Computed values

Crystal; Symmetry; System; Theory; Remark; Specific surface energy [J/m²]; experiment
Ni2Au3Al3; P4mm; (110) surface, 4.6 Å film; r2SCAN; -; 0.99; -
ordered In0.5Ga0.5N(010) surface; #8; film 10.1 angstroms in thickness; PBEsol; -; 1.57; -
MnCoGe; P63/mmc; (11-20) surface, 8.0 Å film; MACE-MPA-0 (machine-learned potential); -; 1.55; -
wurtzite HgSe; P63mc; (11-20) surface, 4.3 Å film; PET-MAD-S 1.6 (machine-learned potential); -; 0.17; -
CsCNS(100) surface; #62; film 4.0 angstroms in thickness; SevenNet-0 (machine-learned potential); -; 0.09; -
calcium diantimonide (CaSb2); #63; (100) surface, film 11.4 angstroms in thickness; PBEsol; -; 0.78; -
wurtzite magnesium telluride(11-20) surface; -; film 6.9 angstroms in thickness; r2SCAN+D4; doubtful: it includes the strain energy of another functional's geometry; 0.44; -
RhTe2; Pnnm; (100) surface, 5.4 Å film; PET-OMat-S (machine-learned potential); -; 0.84; -
Li3Al2GaO6(010) surface; #12; film 8.5 angstroms in thickness; PET-OMat-S+D3(BJ) (machine-learned potential); -; 2.38; -
cuprite (cuprous oxide); -; (111) surface, film 9.8 angstroms in thickness; PBE+rVV10L; doubtful: it includes the strain energy of another functional's geometry; 0.93; -
BSbO4(110) surface; #141; film 6.7 angstroms in thickness; r2SCAN; -; 1.38; -
zirconium silicon selenide (ZrSiSe); #129; (100) surface, film 9.0 angstroms in thickness; PBEsol; -; 1.76; -
zinc-blende FeN; F-43m; (110) surface, 8.9 Å film; LDA; doubtful; 1.98; -
ordered Mg0.25Zn0.75S0.5Se0.5(11-20) surface; #156; film 6.0 angstroms in thickness; PBE; -; 0.35; -
A-type Y2O3; P-3m1; (11-20) surface, 9.2 Å film; PBE; -; 1.39; Y2O3 (cubic, Ia-3): mean surface energy 1.66 J/m² (surface enthalpy)
Mn3Pt(0001) surface; #194; film 7.9 angstroms in thickness; LDA; doubtful; 3.07; -